[r2SCAN+rVV10] barium carbonate (101) grown on bismuth germanate (100): interfacial work of separation = 0.80 J/m², closest atomic contact across the interface = 1.90 Å, interface dipole potential step ΔV = -1.45 eV
[r2SCAN+rVV10] strontium pyroniobate (010) grown on RbNdO2 (10-14): interfacial work of separation = 0.87 J/m², closest atomic contact across the interface = 2.39 Å, interface dipole potential step ΔV = -0.10 eV
[r2SCAN+rVV10] ditantalum nitride (10-10) grown on zirconium trisulfide (001) (remark: this method failed a lab check: work of separation): interfacial work of separation = 2.00 J/m²
[r2SCAN+rVV10] AlB2-type yttrium disilicide (11-20) grown on zinc thioaluminate (111) (remark: this method failed a lab check: work of separation): interfacial work of separation = 1.21 J/m²
[r2SCAN+rVV10] yttrium oxide (110) grown on rhombohedral germanium telluride (11-20): interfacial work of separation = 0.82 J/m², closest atomic contact across the interface = 1.84 Å, interface dipole potential step ΔV = -1.92 eV
[r2SCAN+rVV10] hexagonal molybdenum disulfide (0001) grown on magnesium aluminate (111): interfacial work of separation = 0.86 J/m², closest atomic contact across the interface = 2.31 Å, interface dipole potential step ΔV = 1.04 eV
[r2SCAN+rVV10] F-43m TbNiSb(100) on I-42m Cu2CdSnTe4(001): interfacial work of separation = 1.67 J/m², closest atomic contact across the interface = 2.58 Å, interface dipole potential step ΔV = -0.78 eV
[r2SCAN+rVV10] indium arsenide (110) grown on InGaSb2 (100) [zincblende (110)], coincidence cell 3: interfacial work of separation = 0.77 J/m², minimum atom–atom separation across the interface = 2.49 Å, interfacial dipole shift = -0.03 eV
[r2SCAN+rVV10] CdZnTe2 (100) [zincblende (110)] grown on gallium phosphide (110): interfacial work of separation = 0.53 J/m², closest atomic contact across the interface = 2.49 Å, interface dipole potential step ΔV = -0.30 eV
[r2SCAN+rVV10] Co2FeGa (111) grown on lanthanum oxyselenide (0001) (remark: this method failed a lab check: work of separation): interfacial work of separation = 1.60 J/m²
[r2SCAN+rVV10] P63/mmc Hf(0001) on Pnma Sb2S3(100) (remark: this method failed a lab check: work of separation): interfacial work of separation = 3.19 J/m²
[r2SCAN+rVV10] platinum (111) on a zircon-structured yttrium phosphate (100) substrate (remark: this method failed a lab check: a work of adhesion's change between two substrates): interfacial work of separation = 0.82 J/m², work of adhesion W_ad (at most 2γ_metal) = 0.82 J/m², wetting angle = 128 °
[r2SCAN+rVV10] Fd-3m Si(100) on Pa-3 FeS2(100): interfacial work of separation = 1.59 J/m², closest atomic contact across the interface = 2.35 Å, interface dipole potential step ΔV = 0.00 eV
[r2SCAN+rVV10] stack of two ZrTeSe4 monolayers (remark: this method failed a lab check: work of separation): work of adhesion = 0.276 J/m²
[r2SCAN+rVV10] ScRh3 (100) grown on lead selenide (100) (remark: this method failed a lab check: work of separation): interfacial work of separation = 2.29 J/m²
[r2SCAN+rVV10] nickel (001) on a X2 oxyorthosilicate-structured yttrium orthosilicate (001) substrate (remark: this method failed a lab check: a work of adhesion's change between two substrates): interfacial work of separation = 1.37 J/m², work of adhesion W_ad (at most 2γ_metal) = 1.37 J/m², wetting angle = 122 °
[r2SCAN+rVV10] ruthenium aluminide (100) grown on ditantalum boride (211): interfacial work of separation = 5.98 J/m², closest atomic contact across the interface = 2.09 Å, CPD = 0.02 eV
[r2SCAN+rVV10] Pca21 PtGeSe(010) on P4/nmm LaOF(001): interfacial work of separation = 0.80 J/m², closest atomic contact across the interface = 2.35 Å, interface dipole potential step ΔV = 0.39 eV
[r2SCAN+rVV10] technetium (10-11) grown on gadolinium scandate (110) (remark: this method failed a lab check: work of separation): interfacial work of separation = 1.89 J/m²
[r2SCAN+rVV10] indium (101) on an anti-CdI2-structured tantalum hemicarbide (01−11) substrate: interfacial work of separation = 2.21 J/m², work of adhesion W_ad (at most 2γ_metal) = 1.03 J/m², wetting angle = 0 °, interface spacing = 2.28 Å
[r2SCAN+rVV10] iridium (111) on a Sr-terminated orthorhombic perovskite-structured strontium hafnate (010) substrate (remark: this method failed a lab check: a work of adhesion's change between two substrates): interfacial work of separation = 1.04 J/m², work of adhesion W_ad (at most 2γ_metal) = 1.04 J/m², wetting angle = 130 °
[r2SCAN+rVV10] titanium disulfide (0001) grown on zinc thioaluminate (111): interfacial work of separation = 0.76 J/m², closest atomic contact across the interface = 2.42 Å, interface dipole potential step ΔV = 0.37 eV
[r2SCAN+rVV10] R3m InSe(0001) on P-4m2 AlGaAs2(100) [zincblende (110)]: interfacial work of separation = 0.20 J/m², closest atomic contact across the interface = 3.48 Å, interface dipole potential step ΔV = 0.00 eV
[r2SCAN+rVV10] MgPSe3 (0001) grown on calcium metaborate (001): interfacial work of separation = 0.22 J/m², closest atomic contact across the interface = 3.16 Å, interface dipole potential step ΔV = -0.10 eV